First-principles data

Al6P3As2Sb (space group C2) | SevenNet-0 (machine-learned potential) | G_VRH: 33.79 GPa | E_Hill: 88.68 GPa | Poisson's ratio (Voigt–Reuss–Hill average): 0.312 | Vickers hardness H_V from an empirical formula: 5.103 GPa | longitudinal acoustic velocity (polycrystalline average): 6.230 km s⁻¹ | transverse sound velocity v_t of the polycrystalline aggregate: 3.256 km s⁻¹